Computed values

| crystal | space group | theory | mean density of states in a window of roughly ±0.2 eV centred on E_F [states/eV per atom] |
|---|---|---|---|
| Hf2 S1 | #194 | AM05 | 0.447 |